Calculated properties

crystal; case; method; remark; result
reaction Ir(EtCp)(cod)* → Ir(cyclo[CCH2CH2CHCHCH2CH2CH])(EtCp)* + H* on Ir(211) precovered with 1.1 (EtCp) per nm²; 1.82 nm² cell, cod: 1,5-cyclooctadiene; r2SCAN+rVV10//rev-vdW-DF2; "the same calculation in rev-vdW-DF2 missed its lab check on clean surfaces' barriers; the layer rearranges into a higher form than its reference, and a lower one may exist; an adsorbate's ring lies on the surface, and has nearly left its metal; the barrier may be far too high, as the path may not begin at the reactant's lowest pose; the search may have missed a lower arrangement of the layer"; activation barrier relative to the adsorbed reactant 0.76 eV
loss of one H atom from adsorbed Rh(CH2CHCH2)(CO)2 to the Rh(100) surface, leaving Rh(CH2CHCH)(CO)2* and H*; -; rev-vdW-DF2; "this method missed its lab check; it probably has a faster way to split"; "activation barrier relative to the adsorbed reactant 0.33 eV; apparent activation barrier, referenced to the gas-phase reactant -3.40 eV"
bond scission in Si2Cl6* yielding SiCl2SiCl3* + Cl* on Si-terminated Mo3Si(110) after adsorption of an additional 8.9 Si atoms nm⁻²; 1.35 nm² cell; rev-vdW-DF2; "this method missed its lab check on clean surfaces' barriers; the saddle is mainly another motion than the bond's breaking"; "activation barrier relative to the adsorbed reactant 0.51 eV; apparent activation barrier, referenced to the gas-phase reactant -0.10 eV"
loss of one F atom from adsorbed SiH2F to the Pt(111) surface, leaving SiH2* and F*; -; r2SCAN+rVV10//rev-vdW-DF2; "the same calculation in rev-vdW-DF2 missed its lab check; only an estimate, as no saddle converged; further bonds break past the saddle; the top lies below the separated reactants or products"; activation barrier relative to the adsorbed reactant 0.52 eV
reaction Co(iPr-dad)2* → Co(CH3CH(CH3)NCHCNCH(CH3)CH3)(iPr-dad)* + H* on Si-terminated CoSi2(111) precovered with 6.1 H per nm²; 1.49 nm² cell, iPr-dad: 1,4-diisopropyl-1,4-diazabutadiene; r2SCAN+rVV10//rev-vdW-DF2; the same calculation in rev-vdW-DF2 missed its lab check on clean surfaces' barriers; "activation barrier relative to the adsorbed reactant 1.50 eV; E_TS(covered) − E_TS(clean), both relative to the gas phase 0.67 eV"
CuI(ads) → Cu(ads) + I(ads) on Al-terminated θ-CuAl2(001) with a preadsorbed Cu coverage of 21.9 nm⁻²; 1.46 nm² cell; optB88-vdW//rev-vdW-DF2; "the same calculation in rev-vdW-DF2 missed its lab check on clean surfaces' barriers; the surface itself rearranges; the layer rearranges into a lower form than its reference; an adsorbed state may be short-lived; it may split as it lands; the layer has a lower arrangement that the search missed; the barrier may be far too high, as the path may not begin at the reactant's lowest pose; counts from the reactant's rearranged layer; the top may be too high, as its layer is in a higher form than the reactant's; the layer is metastable; the top lies below the separated reactants or products"; activation barrier relative to the adsorbed reactant 0.61 eV
reaction Ru(cymene)(chd)* → Ru(chd)* + cymene* on Ru(10-15); chd: 1,3-cyclohexadiene, cymene: p-cymene; r2SCAN+rVV10//rev-vdW-DF2; "the same calculation in rev-vdW-DF2 missed its lab check; an adsorbate's ring lies on the surface, and has nearly left its metal; the barrier may be too low, as DFT didn't follow the whole path"; activation barrier relative to the adsorbed reactant 0.67 eV
reaction Zr(CH3O)(MeCp)2(CH3)* → Zr(cyclo[C(CH3)CHCCHCH])(CH3O)(MeCp)(CH3)* + H* on Al-terminated D023-ZrAl3(110); -; optB88-vdW//rev-vdW-DF2; the same calculation in rev-vdW-DF2 missed its lab check; "activation barrier relative to the adsorbed reactant 0.98 eV; apparent activation barrier, referenced to the gas-phase reactant -0.49 eV"